First-principles data

ordered AlAs0.5Sb0.5 (P3m1) (+1% uniaxial strain along [0001]) was studied in DFT (r2SCAN), where its calculated energy gap equals 0.68 eV.
Zr3Si3N8 (P-6) (-1.6% biaxial strain in the (0001) plane) was studied in TPSS, where its calculated minimum direct band gap equals 2.131 eV.